Calculated properties

rev-vdW-DF2 predicts that a parallel bilayer of MoSe2 on WSe2 in AbA BcB stacking (sites lettered from the bottom, anions in capitals, strained to a common lattice, in an applied vertical field D/ε0, positive upward, atoms held fixed, steps are vacuum above minus below, without the applied field's own drop) (remark: not checked against measurements) has a potential step ΔV under a vertical field of -2 V/nm of -2366.0 mV, a potential step ΔV under a vertical field of -1 V/nm of -1229.9 mV, a potential step ΔV under a vertical field of -0.4 V/nm of -548.3 mV, a potential step ΔV under a vertical field of 0 V/nm of -94.3 mV, a potential step ΔV under a vertical field of 0.4 V/nm of 359.9 mV and a potential step ΔV under a vertical field of 1 V/nm of 1041.0 mV. HSE06 on r2SCAN+rVV10 geometries gives a 4-layer stack of H-MoTe2 in AbA BcB CaC AbA stacking (site letters run upward, anions uppercase, external field D/ε0 measured along the upward normal, nuclei fixed, step = V_above − V_below in vacuum once the external field's own potential is taken out) (remark: not checked against measurements) a potential step ΔV under a vertical field of -2 V/nm of -5159.5 mV, a potential step ΔV under a vertical field of 0 V/nm of -157.6 mV and a potential step ΔV under a vertical field of 2 V/nm of 4843.2 mV. HSE06 on r2SCAN+rVV10 geometries predicts that a 3-layer stack of WSe2 in AbA BcB CaC stacking (sites lettered from the bottom, anions in capitals, in an applied vertical field D/ε0, positive upward, atoms held fixed, steps are vacuum above minus below, without the applied field's own drop) (remark: not checked against measurements) has a potential step ΔV under a vertical field of -2 V/nm of -3390.0 mV, a potential step ΔV under a vertical field of 0 V/nm of -88.9 mV and a potential step ΔV under a vertical field of 2 V/nm of 3211.9 mV. HSE06 on r2SCAN+rVV10 geometries predicts that a stack of two α-In₂Se₃-type In₂S₃ quintuple layers in the AcBbA BcCaB configuration with their tetrahedrally coordinated sides toward the van der Waals gap (site letters run upward, anions uppercase, external field D/ε0 measured along the upward normal, nuclei fixed, step = V_above − V_below in vacuum once the external field's own potential is taken out) (remark: not checked against measurements) has a potential step ΔV under a vertical field of -2 V/nm of -3020.4 mV, a potential step ΔV under a vertical field of 0 V/nm of 22.5 mV and a potential step ΔV under a vertical field of 2 V/nm of 3064.8 mV. HSE06 on r2SCAN+rVV10 geometries gives parallel-stacked 3-layer MoSe₂ with an AbA BcB AbA sequence (site letters run upward, anions uppercase, external field D/ε0 measured along the upward normal, nuclei fixed, step = V_above − V_below in vacuum once the external field's own potential is taken out) (remark: not checked against measurements) a potential step ΔV under a vertical field of -2 V/nm of -3318.5 mV, a potential step ΔV under a vertical field of 0 V/nm of 0.0 mV and a potential step ΔV under a vertical field of 2 V/nm of 3318.5 mV. r2SCAN+rVV10 predicts that bilayer PtS₂ stacked AbC AcB with one layer rotated in plane by 180° (site letters run upward, anions uppercase, external field D/ε0 measured along the upward normal, nuclei fixed, step = V_above − V_below in vacuum once the external field's own potential is taken out) (remark: not checked against measurements) has a potential step ΔV under a vertical field of -2 V/nm of -1728.1 mV, a potential step ΔV under a vertical field of -1 V/nm of -816.0 mV, a potential step ΔV under a vertical field of -0.4 V/nm of -269.0 mV, a potential step ΔV under a vertical field of 0 V/nm of 95.7 mV, a potential step ΔV under a vertical field of 0.4 V/nm of 460.3 mV and a potential step ΔV under a vertical field of 1 V/nm of 1007.3 mV. HSE06 on r2SCAN+rVV10 geometries predicts that an R-type MoS₂ homobilayer with AbA BcB stacking (site letters run upward, anions uppercase, external field D/ε0 measured along the upward normal, nuclei fixed, step = V_above − V_below in vacuum once the external field's own potential is taken out) (remark: not checked against measurements) has a potential step ΔV under a vertical field of -2 V/nm of -2074.0 mV, a potential step ΔV under a vertical field of 0 V/nm of -49.7 mV and a potential step ΔV under a vertical field of 2 V/nm of 1974.3 mV. rev-vdW-DF2 predicts that 3L WS₂ (AbA-BcB-CaC) (site letters run upward, anions uppercase, external field D/ε0 measured along the upward normal, nuclei fixed, step = V_above − V_below in vacuum once the external field's own potential is taken out) (remark: not checked against measurements) has a potential step ΔV under a vertical field of -2 V/nm of -3240.8 mV, a potential step ΔV under a vertical field of -1 V/nm of -1681.3 mV, a potential step ΔV under a vertical field of -0.4 V/nm of -745.9 mV, a potential step ΔV under a vertical field of 0 V/nm of -122.2 mV, a potential step ΔV under a vertical field of 0.4 V/nm of 501.5 mV and a potential step ΔV under a vertical field of 1 V/nm of 1436.8 mV.